Task: estimate the r2SCAN result for Sc5Ge2Te2 (Cmce).
Answer: second-order elastic constant C11 139 GPa, second-order elastic constant C12 41.6 GPa, second-order elastic constant C13 42.9 GPa, second-order elastic constant C22 145 GPa, second-order elastic constant C23 22.1 GPa and second-order elastic constant C33 144 GPa

Task: estimate the r2SCAN result for Sn-119 Mossbauer data on Th2Cd3Sn3 (Pmmm, No. 47).
Answer: mean isomer shift δ with respect to CaSnO3 or SnO2 2.25 mm/s

Task: estimate the r2SCAN result for HfTiAu6 (Pmm2).
Answer: Bader partial charge averaged over Hf sites 1.97 e, Bader partial charge averaged over Ti sites 1.60 e and Bader partial charge averaged over Au sites -0.60 e

Q: What does r2SCAN give for Sb-121 Mossbauer data on colusite Cu13TiSb3S16?
A: The Sb Mössbauer shift δ (w.r.t. InSb) is -0.91 mm/s, the Sb quadrupole interaction eQV_zz is -0.01 mm/s, the EFG tensor eigenvalue V_zz for Sb is 0.019 ×10²¹ V/m² and the (V_xx − V_yy)/V_zz at the Sb site is 0.00.

Task: estimate the r2SCAN result for La2PtAl (Amm2).
Answer: bulk elastic modulus 63 GPa

Q: What does r2SCAN give for HfNb2Mo2 (Cmcm, No. 63)?
A: The N_5d(E_F) of Hf in states/(eV·Hf atom) is 0.88, the N_4d(E_F) of Nb in states/(eV·Nb atom) is 0.80 and the N_4d(E_F) of Mo in states/(eV·Mo atom) is 1.09.

Task: estimate the r2SCAN result for La2Mg4IrPt (Amm2, No. 38).
Answer: real permittivity ε′ at 633 nm -0.75 and imaginary part of the dielectric constant at a wavelength of 633 nm 20

Task: estimate the r2SCAN result for Sc4Ru2CuGa (R-3m, No. 166).
Answer: magnitude of C_Q(Ga) 1.00 MHz and highest-frequency Ga NQR line 0.502 MHz

Q: What does r2SCAN give for TaMoFe4 (F-43m, No. 216)?
A: The ε″ (interband, 0.5 eV) is 81, the ε″ (interband, 0.75 eV) is 82, the ε″ (interband, 1 eV) is 61, the ε″ (interband, 1.25 eV) is 42, the ε″ (interband, 1.5 eV) is 32 and the ε″ (interband, 2 eV) is 32.

Q: What does r2SCAN give for FeSn3 (Cmce)?
A: The EFG tensor eigenvalue V_zz for Fe is -2.75 ×10²¹ V/m² and the (V_xx − V_yy)/V_zz at the Fe site is 0.03.

Q: What does r²SCAN+rVV10 shifted to the HSE06 gap give for CsHgAl2I8 (P-3, No. 147)?
A: The calculated absorption threshold measured from the band-gap energy is 0.11 eV, the photon energy at which the direct absorption coefficient reaches 10 μm⁻¹ is 0.81 eV and the direct contribution to the absorption coefficient at 589 nm is 0.59 per μm.

Task: estimate the r2SCAN result for CuP2 (P21/c).
Answer: B/G 1.69, v_l 6.39 km/s, transverse sound velocity 3.68 km/s, mean sound velocity v_m 4.08 km/s, T_Debye 482 K and κ_ph,min 1.2 W/(m K)

Task: estimate the r2SCAN result for Sc2Rh2In (Immm, No. 71).
Answer: colour parameter L* 75, a* coordinate in CIELAB color space -2, CIE b* 0.00 and C* (CIELAB color) 2

Q: What does r2SCAN give for Sr2Al2SiO7 (P21)?
A: The energy separation between the two highest valence bands is 0.00 eV.

Q: What does r2SCAN give for AlIrO4 (Cmmm, No. 65)?
A: The formation enthalpy is -1.84 eV atom⁻¹.

Task: estimate the r2SCAN result for the 119Sn Mössbauer spectrum of Ca2Ag2Sn (P4/mbm).
Answer: isomer shift at Sn nuclei (CaSnO3 or SnO2 standard) 2.04 mm/s, ΔE_Q(Sn) -0.57 mm/s, EFG tensor eigenvalue V_zz for Sn 6.86 ×10²¹ V/m² and (V_xx − V_yy)/V_zz at the Sn site 0.00

Q: What does r²SCAN + spin-orbit coupling give for BaCdSb (C2/m, No. 12)?
A: The SOC-induced valence-band spin splitting is 0.00 meV, the k-linear spin-splitting coefficient of the valence band is 0.00 eV Å, the conduction-band spin splitting Δ_c is 0.00 meV and the conduction-band spin-splitting constant α is 0.00 eV Å.

Task: estimate the r2SCAN result for CaCu2Si (R-3m).
Answer: second-order elastic constant C11 200 GPa, second-order elastic constant C12 54.2 GPa, second-order elastic constant C13 25.2 GPa, second-order elastic constant C33 104 GPa, second-order elastic constant C44 15.7 GPa and second-order elastic constant C14 5.8 GPa

Task: estimate the r²SCAN+U result for Ni3PdO6 (R3).
Answer: bulk elastic modulus 205 GPa

Task: estimate the r²SCAN+U result for YCo3O6 (C2/m, No. 12).
Answer: pressure coefficient of the band gap dE_g/dP 9.6 meV/GPa, calculated change in band gap per unit volumetric strain -1.63 eV, calculated volume deformation potential of the minimum direct band gap -1.25 eV and incompressibility K 169 GPa

Q: What does r2SCAN give for Sr2PtAmO6 (P21/c, No. 14)?
A: The electron effective mass along b is 2.0 m_0, the a-axis electron effective mass is 2.7 m_0 and the effective mass of electrons along the ab-plane normal is 19 m_0.

Q: What does r2SCAN give for Hf2Mn3Al (P63/mmc)?
A: The real permittivity ε′ at 633 nm is 0.43 and the imaginary part of the dielectric constant at a wavelength of 633 nm is 24.

Task: estimate the r2SCAN result for YAu2Zn9 (I41/amd, No. 141).
Answer: ρ × λ (worst axis) 25.7 ×10⁻¹⁶ Ω m²

Q: What does r2SCAN give for Ba12MgZn5 (Immm)?
A: The shortest Zn–Zn distance is 2.52 Å, the first-neighbor distance r(Ba–Zn) is 3.44 Å and the first-neighbor distance r(Ba–Mg) is 3.85 Å.

Task: estimate the r2SCAN result for La7Cu3 (P63mc, No. 186).
Answer: formation enthalpy -0.09 eV atom⁻¹

Task: estimate the r2SCAN result for ThRe4P2 (Cmmm).
Answer: 6d-projected electron count per Th site in the occupied bands 2.8, band center ε_6d − E_F of occupied Th states -3.82 eV, 5f-projected electron count per Th site in the occupied bands 0.7, band center ε_5f − E_F of occupied Th states -2.13 eV, 5d-projected electron count per Re site in the occupied bands 5.9 and band center ε_5d − E_F of occupied Re states -3.41 eV

Q: What does r²SCAN+rVV10 give for Mg5SnBr12 (C2/m)?
A: The energy above the convex hull is 22 meV/atom, the atomization energy per atom is 3.23 eV atom⁻¹, the crystallographic density D_x is 3.98 g/cm³ and the ΔH_f (incl. SOC) is -1.536 eV atom⁻¹.

Task: estimate the r2SCAN result for BaSr2In (P4mm, No. 99).
Answer: calculated energy band gap 0.00 eV

Task: estimate the r2SCAN result for La3Pt4Cu2 (C2/m, No. 12).
Answer: volume-normalized absorption cross section of a small nanosphere in water (400–700 nm) 12 μm²/μm³ and volume-normalized absorption cross section of a small nanosphere in water (700–1350 nm) 7.1 μm²/μm³

Task: estimate the r²SCAN+U shifted to the HSE06 gap result for CaMg2VF8 (Cmmm, No. 65).
Answer: photon energy at which the direct absorption coefficient reaches 1 μm⁻¹ 6.32 eV, calculated absorption threshold measured from the band-gap energy 2.43 eV, photon energy at which the direct absorption coefficient reaches 10 μm⁻¹ 6.48 eV, direct contribution to the absorption coefficient at 589 nm 0.00 per μm and limiting efficiency of a 0.5-micrometre-thick solar cell based on the direct absorption spectrum 0.0 %

Task: estimate the r2SCAN result for Mg8NiZn2 (C2/m).
Answer: density of electronic states at ε_F 0.32 per eV per atom

Q: What does r2SCAN give for GdBe3As3 (R-3, No. 148)?
A: The calculated min. direct gap is 1.15 eV.